Calculated properties

At the DFT (r2SCAN) level, a free-standing 2D crystal of GaS in R3m (thickness of 2 layers) shows an ionisation energy of 6.2 eV. In experiments on GaS (P63/mmc), the ionisation energy is 6.5 eV.
At the DFT-PBE level, a sheet of HfSnS4 in C2/m (2 layers) shows an ionisation energy of 6.5 eV.
At the PBE+D3(BJ) level, a free-standing 2D crystal of HfSSe in P2₁/m (1-layer-thick film) shows an ionisation energy of 5.8 eV.
At the PBE+D3(BJ) level, a free-standing 2D crystal of InSb₃Te₆ in Cm (1-layer-thick film) (remark: doubtful) shows an ionisation energy of 4.9 eV.
According to HSE06@PBE, the (11-20) surface of wurtzite CdS in P63mc (6.2 Å film) has an ionisation energy of 6.7 eV. In experiments on CdS (P63mc), the ionisation energy is 7.21 eV.
According to PBE0@PBE, a free-standing 2D crystal of Ga₂TeSe in P-3m1 (thickness of 2 layers) has an ionisation energy of 6.1 eV.
At the DFT-PBEsol level, the (010) surface plane of arsenopyrite (FeAsS) (film thickness 14.0 Å) (remark: doubtful) shows an ionisation energy of 4.8 eV.
According to DFT-PBEsol, a (10-10)-oriented film of InSb (thickness: approx. 12 Å) has an ionisation energy of 4.6 eV.
According to HSEsol, a free-standing 2D crystal of ScSbSeTe₂ (remark: doubtful) has an ionisation energy of 6.3 eV.
At the DFT-PBEsol level, the (11-20) surface of ZnZrO3 in R3c (5.3 Å film) shows an ionisation energy of 6.6 eV.
At the PBE+D3(BJ) level, the LuLaS₃ (100) surface in P2₁/m (film thickness 20.6 Å) shows an ionisation energy of 5.5 eV.
According to PBE+D3, a free-standing 2D crystal of GaInSe₂ in P3m1 (thickness of 2 layers) (remark: doubtful) has an ionisation energy of 5.8 eV.
According to HSE06@PBE, a sheet of PtZnO2 in P4/nmm (2 layers) has an ionisation energy of 6.7 eV.
At the DFT (r2SCAN) level, a free-standing 2D crystal of CrCl₃ shows an ionisation energy of 7.3 eV.
At the revPBE+D3(BJ) level, a sheet of Mg2SnBr6 in C2/m (2 layers) shows an ionisation energy of 6.2 eV.
According to DFT-PBE, the (010) surface of In4P2AsSb in Cm (6.6 Å film) has an ionisation energy of 5.0 eV.